Cl-terminated Si0.5Ge0.5(100)-(2×1) (one Cl per dimer atom), one impact of a neutral 25 eV Kr atom, normal incidence, impact parameter 0.53 Å to Cl (2.0 Å above the top) and 1.22 Å to Ge (at the top), slab at 0 K, at the instant of peak force on the projectile
functional: r2SCAN molecular dynamics
remark: one trajectory, not a mean
force on the projectile: 24.3 eV/Å
distance from the projectile to the nearest Cl atom: 1.83 Å
depth of the projectile (below the host's highest atom, negative above it): -3.47 Å
kinetic energy of the projectile: 12.16 eV

unterminated amorphous Al2O3, one impact of a neutral 5 eV H atom, normal incidence, impact line 0.79 Å from an O atom 0.6 Å below the top and 0.88 Å from an Al atom 1.2 Å below the top, slab at 0 K, at peak force on the projectile
functional: r2SCAN molecular dynamics
remark: one trajectory, not a mean; a learned potential made the glass
force on the projectile: 13.5 eV/Å
distance from the projectile to the nearest O atom: 0.95 Å
depth of the projectile (below the host's highest atom, negative above it): 0.33 Å
kinetic energy of the projectile: 0.55 eV

bromine-terminated silicon (100) in the 2×1 reconstruction (one Br at each end of every dimer), one impact of a neutral 5 eV Cl atom, normal incidence, impact parameter 0.93 Å to Br (2.1 Å above the top) and 0.70 Å to Si (at the top), slab at 0 K, at the instant of peak force on the projectile
functional: r2SCAN molecular dynamics
remark: one trajectory, not a mean
force on the projectile: 11.7 eV/Å
distance from the projectile to the nearest Br atom: 1.87 Å
depth of the projectile (below the host's highest atom, negative above it): -3.58 Å
kinetic energy of the projectile: 1.66 eV